[r²SCAN+rVV10] a free-standing (100) film of 6 cation layers cut from antipolar orthorhombic (Pbca) ZrO2, indexed on a 10.1 × 5.3 × 5.1 Å cell, at +3% biaxial strain, bare (remark: not checked against measurements; it may have no barrier to the lower form; only metastable; the k-mesh can miss a band edge): bulk-referenced electron affinity (average of the two surfaces) = 3.79 eV
[one-shot HSE06 on r²SCAN+rVV10 orbitals and geometries] a free-standing (001) film of 6 cation layers cut from tetragonal (P42/nmc) Hf0.5Zr0.5O2, indexed on a 3.6 × 3.6 × 5.2 Å cell, Hf and Zr in alternate planes, with 2 HCl taken up on each face per 26 Å² cell (remark: not checked against measurements; sensitive to the arrangement of H; the k-mesh can miss a band edge): bulk-referenced electron affinity (average of the two surfaces) = 3.90 eV